- orthorhombic Zn3TeSe2 in Imm2: HSE calculated energy band gap 2.06 eV
- Ni2Si in P-62m: r²SCAN shear modulus G 78 GPa, Young's modulus (Y) 210 GPa [measured: Ni2Si (Pnma): Young's modulus 160.88 GPa]
- tetragonal ZnGa2GeP4 in I-4, temperature: 300: Boltzmann equation in r²SCAN average lattice thermal conductivity at 300 K (r2SCAN) 60.1 W/(m·K), minimum over directions of the lattice thermal conductivity κl at 300 K from r2SCAN Boltzmann transport 56.14 W/(m·K), κph anisotropy ratio (max/min, 300 K, r2SCAN-BTE) 1.11, mean relative spectral width of the phonon modes at 300 K from Boltzmann transport theory at the r²SCAN level 0.59 %, off-diagonal fraction κOD/κL at 300 K (BTE, r2SCAN) 0.25 %
- Ba2OTe in P4/nmm, gap: HSE06, wavelength: 193, period: 100, width: 30, height: 150: an index that was given by hand (remark: with an index that was given by hand) wire-grid polarisation extinction ratio for 193 nm light 47.6 dB, pass-axis transmittance of the wire grid at 193 nm 28 %, thin-film refractive index (n) at λ = 193 nm 2.19, film k at 193 nm 1.21
- Cu3AlGeS5 in Cc, (110) surface: r²SCAN (remark: may be polar) surface energy γ 0.54 J m-2
- orthorhombic Li4Al2Ti5Nb4O25 in Cmc2_1: r²SCAN electronic dielectric constant 4.49, wavenumber of the softest optical phonon 74 cm⁻¹, highest optical phonon frequency for q → 0 including the nonanalytic term 906 cm⁻¹, refractive index for light polarised along the slowest principal axis 2.18, largest principal Born effective charge of Nb 7.06 e
- rhombohedral Zr2CI2 in R-3m: r²SCAN+D4 calculated density 6.37 g cm⁻³, ΔE vs. competing phases 12 meV/atom, DOS at the Fermi level 0.14 per eV per atom
- monoclinic TlCu3S2 in C2/m: r²SCAN's bands fitted to HSE06's (with spin-orbit coupling) HSE06+SOC band gap of the bands used 1.00 eV
- Ti2B2N in R-3m, spin-orbit: if heavy: r²SCAN electrical resistivity due to phonon scattering at 300 K in the direction of highest conductivity (r²SCAN plus any spin-orbit coupling correction) 13.12 uOhm cm, resistivity anisotropy ρ_max/ρ_min (r2SCAN, with any spin-orbit correction) 1.53, phonon-limited resistivity at 77 K from the Ziman formula (r2SCAN, including any spin-orbit correction) 0.87 uOhm cm, r2SCAN phonon-limited temperature coefficient of resistivity α at 300 K with any correction for spin-orbit coupling 0.474 % per K, Drude relaxation time at 300 K 8.6 fs, ħω_p (r²SCAN) 5.76 eV
- monoclinic Cs6TlMnO6 in P2_1/m: r²SCAN (remark: the magnetic order is undecided) total magnetic moment per atom 0.00 μ_B/atom
- YCu2 in Imma: GGA-PBEsol total magnetic moment per atom 0.00 μ_B/atom
- orthorhombic Ba2HfTe4 in Pbam: r²SCAN+rVV10 total magnetic moment per atom 0.00 μ_B/atom
- BaGeN2 in Cmce: r²SCAN calculated density 5.96 g cm⁻³, ΔE vs. competing phases -85 meV/atom, energy of cohesion 4.56 eV/atom
- Rb2Te2 in P-62m: r²SCAN+rVV10 with independent particles and HSE06's gap, where absorption reaches 1 per μm (remark: by direct transitions alone, 1.96 eV above the indirect gap) photon energy at α = 1 × 10⁴ cm⁻¹ 3.16 eV
- orthorhombic MgAl3As3Te in Pmn2_1, (120) surface: r²SCAN surface energy γ 0.52 J m-2
- (NO)(PF6) in R3: r²SCAN+rVV10 formation energy per atom -2.13 eV/atom
- Hf3CoRh2Bi3 in Pnma, (001) surface: r²SCAN electron work function 3.81 eV
- triclinic YScTe2SeS in P-1: r²SCAN total magnetic moment per atom 0.00 μ_B/atom
- rhombohedral Li6LaAs3 in R-3m, (10-17) surface: r²SCAN surface energy γ 0.69 J m-2
- tetragonal W2Tc5Ge2 in I4mm: r²SCAN incompressibility 279 GPa
- tetragonal Cd2GeSiAs4 in I-4, wavelength: 850, thickness: 800, diameter: 10, bias: 2.8, gap: HSE06, bands: hse06: HSE06, with r²SCAN's spin-orbit correction calculated absorber energy bandgap (Eg) in the photodiode 0.97 eV
- Sm2B4O9 in P-1, (010) surface: r²SCAN surface energy γ 0.96 J m-2
- tetragonal MgBeSe2 in I-42d, temperature: 300: r²SCAN+rVV10 r2SCAN-BTE phonon thermal conductivity at 300 K, maximised over all directions 19.39 W/(m·K), isotropic average of the lattice thermal conductivity tensor at 300 K without isotopic disorder (phonon Boltzmann equation, r2SCAN meta-GGA) 20.41 W/(m·K), four-phonon contribution to the total scattering rate of heat-carrying phonons at 300 K (BTE, r2SCAN) 7.5 %, phonon MFP at 50% of cumulative κL at 300 K from the Boltzmann transport equation with r2SCAN 109.0 nm, κL along a at 300 K (BTE, r2SCAN) 19.39 W/(m·K), lattice thermal conductivity along the b axis at 300 K (BTE, r2SCAN) 19.39 W/(m·K)
- orthorhombic VMnCo4Ge2 in Amm2: r²SCAN shear modulus G 100 GPa, Young's modulus (Y) 257 GPa